1. cubic Y2O3 [Ia-3], N on O's site next to a vacancy of Y, charge -1, spin 1/2, on the Y site with 6 O at a mean 2.28 Å, about C1 symmetry, nucleus: Y with 6 O at 2.24 to 2.33 Å, 5.0 Å from the atom with the most spin: PBEsol on HSE06 geometries (remark: this charge is never the stable one) net spin on the atom (in its Voronoi cell) 0.002 electrons
2. bare Pt(111), C atom (in C11H10Co2O5; bonded to H, C and Co, and to Pt of the surface) of the adsorbed product of the step CCTBA → CO* + C11H10Co2O5* (CCTBA dissociates at its Co-C bond), coverage 0.94 per nm²: r2SCAN ΔSCF on r2SCAN+rVV10 geometries (remark: its lab check passed, but had no case like this; the program warned about the relaxation's electronic state; the product may have lower forms) core-level C 1s binding energy (from the Fermi level, calibrated to one measured line) 283.49 eV
3. defect complex of an oxygen vacancy and an added sulfur atom near the a-Al2O3/a-SiO2 heterointerface, 0.6 Å into the a-Al2O3 from interface 1: HSE (remark: one site in one model; includes a wider rearrangement of the stack; its depth differs with its charge; this method missed its lab check) transition level above valence band of amorphous Al2O3 (+2/0) 1.39 eV
4. WC (tungsten monocarbide) [P-6m2, #187], one S atom captured by the C monovacancy, S coordinated by 6 W and 8 C: r²SCAN vibrational energy ħω of S in the fixed host (lowest of three modes) 60 meV, vibrational energy ħω of S in the fixed host (middle of three modes) 60 meV, vibrational energy ħω of S in the fixed host (highest of three modes) 63 meV
5. gas-phase reaction MoO2Cl2(C4H8O) → MoO2Cl2 + C4H8O, thf: tetrahydrofuran: ωB97M-V//ωB97X-D3(BJ) (remark: not checked against measurements) bond dissociation energy at 0 K 0.59 eV
6. intermediate in the aqueous oxidation of the Si-H bond of SiH2(NH2)-H (a cluster model of hydrogen-rich nitride or polysilazane) by H2O2, 3 further explicit waters, etchant at 1 mol/L, multistep oxidation; at this point: adduct: ωB97M-V/SMD//B3LYP-D4 Si-H Wiberg bond order (bond to the leaving group) 0.90, intrinsic atomic orbital charge on the central Si 0.97 e, intrinsic atomic orbital charge on the leaving H -0.20 e, Si-O Wiberg bond order (new bond) 0.51
7. dissociation of adsorbed cyclopentadienylaluminium dichloride into adsorbed AlCl2 and adsorbed cyclopentadienyl on the (110) surface of Al/Co-terminated CoAl: optB88-vdW//rev-vdW-DF2 (remark: the same calculation in rev-vdW-DF2 missed its lab check; an adsorbate's ring lies on the surface, and has nearly left its metal) activation barrier from the adsorbed reactant 0.59 eV
8. the reaction MoCl* → Mo* + Cl* on Si-terminated Mo3Si(110) precovered with 5.9 O per nm², 1.35 nm² cell: rev-vdW-DF2 (remark: the barrier may be too high, as the path starts above the reactants' lowest state; the layer rearranges into a higher form than its reference, and a lower one may exist) Mo-Cl distance in the transition state (breaking bond) 3.60 Å, magnitude of the transition state's imaginary frequency (rigid slab) 32 cm-1, net Bader charge on the adsorbate in the transition state -0.08 e, zero-point correction to the forward barrier -0.01 eV
9. amorphous In-Ga-Zn oxide (In:Ga:Zn = 5:1:6), O atom (bonded to 1 In and 3 Zn; 2.98 Å from the defect) at interstitial H (charge +1; as a hydroxyl; nearest metals Zn at 2.4 Å, In at 2.5 Å, In at 2.6 Å, In at 2.7 Å and In at 3.0 Å): HSE06 on r2SCAN geometries (remark: such values missed their lab check; a learned potential made the glass; the structure isn't a minimum in HSE06) quadrupole coupling C_Q of ¹⁷O -1.24 MHz
10. anatase titanium(IV) oxide, F–Y complex (F_O–Y_Ti), charge +1, spin 1/2, about C2v symmetry, nucleus: F with 2 Ti at 2.16 to 2.18 Å and 1 Y at 2.22 Å, part of the defect, 4.55 Å from the atom with the most spin: HSE (remark: a lower, rearranged state exists) net spin on the atom (in its Voronoi cell) -0.001 electrons
11. Sb_Ti-doped TiO2 anatase (I41/amd) at 6.25% Ti-site occupancy (1.8×10^21 cm^-3), neutral dopants in a periodic supercell, undoped r2SCAN lattice parameters, without SOC: HSE06 on r2SCAN geometries (remark: this method missed its lab check) calculated change in the band gap (undoped host with as many electrons in jellium) -0.060 eV, optical effective mass (undoped host with as many electrons in jellium) 0.952 m_e, unscreened plasma energy (undoped host with as many electrons in jellium) 1.63 eV
12. gas-phase dissociative ionization e⁻ + IrCp(CO)(thf) → IrCp(thf) + CO⁺ + 2 e⁻, thf: tetrahydrofuran: PBE0-D3(BJ)//ωB97X-D3(BJ) (remark: not checked against measurements; a ground state's spin is unsure) thermochemical threshold energy at 0 K 17.01 eV
13. hydroxylated α-Al2O3 (0001) facet with bridge-bonded OH at a surface concentration of 15.3/nm², N atom (in a molecule with no bond to the surface; bonded to 2 C and Hf; one of 4 alike) of intact adsorbed Hf(NEt2)4, adsorbate coverage of 0.73 per nm²: HSE06 ΔSCF on r2SCAN+rVV10 geometries (remark: not checked against measurements) core-level N 1s binding-energy shift (relative to N bonded to 2 C and Hf in gaseous Hf(NEt2)4) -0.68 eV
14. amorphous SiO2 with 4.1 OH per nm², reaction O-H* + O-SiF3* → (O)2SiF2* + HF (later ligand exchange; following O-H* + SiF4 → O-SiF3* + HF; the grafted Si is bonded to one O of the surface), 1.45 nm² cell: HSE06-D3(BJ)//r2SCAN+rVV10 (remark: not checked against measurements; one patch of a glass that a learned potential made) reaction energy (to the separated products) 0.74 eV, reaction energy (to the adsorbed products, before desorption) 0.40 eV, desorption energy of the gaseous product 0.34 eV
15. elementary step Mo(acac)3* → Mo(CH3C(O)CC(CH3)O)(acac)2* + H* on Mo(110) with 6.8 NH nm⁻² preadsorbed, 1.75 nm² cell, acac: acetylacetonate: RPBE//rev-vdW-DF2 energy of the transition state relative to the gas-phase reactant 1.64 eV, energy of the transition state less that on the clean surface, both relative to the gas 3.00 eV
16. amorphous In-Ga-Zn oxide (In:Ga:Zn = 1:3:6), O atom (bonded to 1 Ga and 2 Zn; 2.55 Å from the defect) at an O vacancy holding two H (charge +2; as one H on metal and a hydroxyl; the missing O was bonded to 2 Ga and 1 Zn; nearest metals Ga at 1.8 Å, Ga at 1.9 Å, Zn at 2.6 Å, Zn at 3.2 Å and Ga at 3.4 Å): r²SCAN (remark: such values missed their lab check; a learned potential made the glass) quadrupole coupling C_Q of ¹⁷O 4.20 MHz, field-gradient asymmetry η 0.71
17. amorphous In-Ga-Zn-O (In:Ga:Zn = 1:2:1), O atom (neighbours Ga at 1.81 Å (which has 4 O), In at 2.01 Å (5 O), Zn at 2.48 Å (5 O)), melt-quench model no. 6, without defects, 1 eV smearing, energy calibration from the experimental ZnO peak position: r2SCAN with a full core hole (remark: not checked against measurements; a learned potential made the glass) peak cross-section of the O K-edge absorption (1st of 3 peaks) 0.87 Mb, peak cross-section of the O K-edge absorption (2nd of 3 peaks) 0.84 Mb, peak cross-section of the O K-edge absorption (3rd of 3 peaks) 0.43 Mb
18. gaseous NbCl4(OSiMe3)⁻, doublet, anion of: tetrachloro(trimethylsiloxo)niobium: ωB97X-D3(BJ) Hirshfeld charge on the Nb atom 0.64 e, least positive Hirshfeld charge on one Cl atom -0.38 e, most positive Hirshfeld charge on one Cl atom -0.31 e, Hirshfeld charge on the trimethylsiloxo ligand -0.28 e, Hirshfeld spin population on the Nb atom 0.81, lowest Hirshfeld spin population on one Cl atom 0.05
19. amorphous InGaZnO4, O vacancy holding one H (charge 0; as H on metal; the missing O was bonded to 2 Ga and 1 Zn; nearest metals Ga at 1.7 Å, Ga at 1.8 Å, Zn at 2.0 Å, Zn at 3.8 Å and In at 3.8 Å): r²SCAN (remark: not checked against measurements; a learned potential made the glass; it may ionize in a larger cell; this form is never the stable one in HSE06) standard deviation of the whole ESR pattern from In, Ga and H hyperfine splittings 86.6 mT, standard deviation of the whole ESR pattern from In, Ga and H hyperfine splittings (without the nucleus that adds most) 7.5 mT, participation ratio of the spin (as a share of a cell of about 170 atoms) 0.034
20. a Ge vacancy near the interface of HfO2 on Ge(001), 4.7 Å into the Ge from interface 1, the upper (001) face of Ge against HfO2, at a site bonded to 4 Ge: HSE (remark: one site in one model; one charge is only metastable; this method missed its lab check; includes rebonding) vertical level above valence band of Ge (charge +1 to 0) 0.27 eV, relaxation energy after the vertical transition (charge +1 to 0) 0.53 eV, vertical level above valence band of Ge (charge 0 to +1) -0.42 eV, relaxation energy after the vertical transition (charge 0 to +1) 0.16 eV, mass-weighted displacement ΔQ between the charge states (+1/0) 17.2 amu^½ Å
21. amorphous-phase ZrF4, reaction Zr(C2H5)3* + F* → Zr vacancy + ZrF(C2H5)3(g) at a top Zr atom (originally bonded to 6 F), A = 1.39 nm² per surface cell: RPBE//r2SCAN+rVV10 (remark: not checked against measurements; one site of one small amorphous model) desorption energy of the etch product 0.54 eV
22. reaction Ir(EtCp)(chd)* → Ir(EtCp)* + chd* on Ir(100), chd: 1,3-cyclohexadiene: optB88-vdW//rev-vdW-DF2 (remark: this method puts whole depositions too far uphill; an adsorbed state has a lower form, perhaps behind a barrier) reaction energy (each species adsorbed separately) -4.12 eV
23. ordered Ga0.5Al0.5Sb [P-4m2, #115], Al-site Fe, ordered alloy: DD-RSH-CAM (remark: this method missed its lab check) highest stable charge 0.00 e, lowest stable charge -1 e
24. pristine p(2×2)-reconstructed Si(100) with buckled dimers, Hf atom (bonded to 4 N, and to 2 Si of the surface) of intact adsorbed Hf(NEtMe)4, adsorbate coverage of 0.42 per nm²: HSE06 ΔSCF on r2SCAN+rVV10 geometries (remark: its lab check passed, but had no case like this; its calibration, in a metal, may not carry over; less sure, as electrons probably drifted into a level that the hole pulls down; less sure for a transition metal in a compound) core-level Hf 4f7/2 binding energy (from the vacuum level of the adsorbate-free surface, calibrated to one measured line) 21.14 eV
25. solid Ru(C5H4Me)2, molecular crystal, sp. gr. P21/c, Z(primitive) = 4, assumed isotypic with the Fe analogue: rev-vdW-DF2 (remark: this method missed its lab check on differences between like compounds; melting and decomposition are ignored; this method overstates metal-organics' vapor pressures, on average over tenfold; this functional's sublimation energies depend on the pseudopotentials) log10 of the vapor pressure in Pa (25 °C) -0.1
26. zinc-blende Si0.5Ge0.5 [F-43m, #216], Si-site Ta, an ordered alloy, charge 0, spin 1/2, about D2d symmetry: HSE net spin on all the Ge atoms 0.10 electrons, net spin on all the Si atoms 0.10 electrons, net spin on all the Ta atoms 0.80 electrons
27. reaction Ni(Me-amd)2* → Ni(Me-amd)* + Me-amd* on Ni/Si-terminated NiSi(111) precovered with 7.8 Ni per nm², 1.54 nm² cell, Me-amd: N,N'-dimethylacetamidinate: r2SCAN+rVV10//rev-vdW-DF2 (remark: the same calculation in rev-vdW-DF2 missed its lab check on clean surfaces' barriers; the surface itself rearranges; the saddle has no imaginary mode on a rigid slab) activation barrier from the adsorbed reactant 0.41 eV
28. COOH on Ru(0001) + 1.3 chd/nm² precoverage, 1.59 nm² cell, chd: 1,3-cyclohexadiene: rev-vdW-DF2 (remark: the search may have missed a lower arrangement of the layer) net Bader charge on the adsorbate -0.48 e, work function change on adsorption 0.22 eV, highest harmonic wavenumber of the adsorbate 3509 cm-1
29. GaF3(01-12) with a single extra GaF3 formula unit, ligand transfer F* + Hhfac → hfac* + HF, which hands hfac to the added Ga atom (originally bonded to 6 F), A = 2.01 nm² per surface cell: ωB97M-V//r2SCAN+rVV10 (remark: not checked against measurements) adsorption energy before reaction (negative if bound) -1.05 eV, reaction energy (from the separated reactants to the separated products, in the surface's lowest form found) -0.58 eV
30. calcium interstitial in amorphous SiOCN with 11% hydrogen, charge state 0, averaged over cells: r²SCAN (remark: the glass is a bond-switching model) Bader charge of Ca (at the transition state of migration) 1.61 e, net spin moment (at the transition state of migration) 0.0 μB, distance from Ca to its nearest atom (at the transition state of migration) 2.09 Å, strain energy of the glass (at the transition state of migration) 6.15 eV
31. wurtzite AlN [P63mc], Si on Al's site next to a vacancy of Al, net spin 2 μB at charge +2 and 3 μB at charge +1, in a metastable form at charge +2: r²SCAN (remark: may be a broken-symmetry spin state; the spin is unsure; the pair isn't bound at some charges; one charge would lose its carrier to a band; from an extrapolated curve; such values missed their lab check) relaxation energy (charge +2, from the geometry of charge +1) 0.52 eV, Huang Rhys factor (charge +2, from the geometry of charge +1) 7.9
32. 2-atom Re cluster on clean W2N(001) in the tetragonal β-Mo2N structure type, lowest-energy configuration found, surface reaction allowed: GGA-PBEsol (remark: it reacts with the surface, and a lower structure may well be missing; the surface is metastable, as it has a lower form) shortest Re-Re distance within the cluster 3.15 Å, shortest distance to a surface N atom 1.94 Å, net Bader charge on the cluster -0.10 e, net Hirshfeld spin moment on the cluster 0.0 μB, adhesion energy against the free cluster frozen in this shape (positive if bound) 14.93 eV